DFT results

According to r²SCAN, ZnHfS₂O in Cc, #9 (remark: doubtful: the cell and its end members may not have kept one structure) has a ZnHfO₃–ZnHfS₃ mixing energy (R3c endmembers as reference) of 6.851 meV per atom.